According to HSE, the (10-10) surface of La2Pd6Sn in P-3m1 (9.9 Å film) (remark: doubtful: it includes the strain energy of another functional's geometry) has an E_surf of 1.19 J/m^2. According to PET-MAD-S 1.6 (machine-learned potential), the monoclinic Sn₃GaPt₂Ca₂(010) surface in Cm (8.7 Å film) has an E_surf of 0.98 J/m^2. At the optPBE-vdW level, the (11-20) surface of TaVN in P3m1 (6.0 Å film) (remark: doubtful: it includes the strain energy of another functional's geometry) shows an E_surf of 2.90 J/m^2. At the HSE level, the orthorhombic AlMo₅Nb₆(001) surface in Immm (6.8 Å film) (remark: doubtful: it includes the strain energy of another functional's geometry) shows an E_surf of 3.06 J/m^2. At the r²SCAN level, the orthorhombic W₃TiN₄(100) surface in Imm2 (5.7 Å film) shows an E_surf of 2.58 J/m^2. According to r²SCAN, the monoclinic CuSnBaSe₃(010) surface in P2₁/m (8.3 Å film) (remark: doubtful: the cells may differ in a second way, such as a distortion that only some of them made, so their differences needn't come from the stated change) has an E_surf of 0.33 J/m^2. At the r²SCAN level, the orthorhombic FeCa₃N₃(010) surface in Cmcm (9.9 Å film) shows an E_surf of 0.77 J/m^2. At the GGA-PBEsol level, the rhombohedral ZnNiPd₂Sc₄(112̄0) surface in R3̄m (4.6 Å film) shows an E_surf of 1.30 J/m^2.